First-principles data

| Crystal | Space group | Case | Theory | Calculated E_gap [eV] |
|---|---|---|---|---|
| In₂F₃ | C2/m | (110) slab, film thickness 8.2 Å | r2SCAN meta-GGA | 1.8 |
| Ba4Au3 | P-1 | - | HISS | 0.0 |
| ordered Cs₀.₅Rb₀.₅NaZnS₂ | C2 | - | HSE06 hybrid DFT | 3.4 |
| Zr₄CoAg | P4/mcc | (101) slab, film thickness 4.1 Å | HSE06 hybrid DFT | 0.0 |
| FrK2NbO4 | I-42m | (100) surface, 9.7 Å film | HSE06 hybrid DFT | 4.1 |
| ordered HfNbSe₁.₅S₀.₅Te₂ | P1 | - | HSE06+D3(BJ) | 0.0 |
| LaY₄Ag | P4/mmm | - | HISS+SOC | 0.0 |
| Ni4Au2Ag3 | C2/m | - | HISS | 0.0 |
| Fe2Pd8Ag | C2/m | - | PBEsol+DMFT | 0.0 |
| FePtNi₂ | I4/mmm | (100) slab, film thickness 7.3 Å | r2SCAN meta-GGA | 0.0 |
| Ag2AlBO4 | I-4 | - | HSE06 hybrid DFT | 2.5 |
| Pb₃SSe₂ | P2₁/m | (100) slab, film thickness 14.8 Å | HSEsol | 1.2 |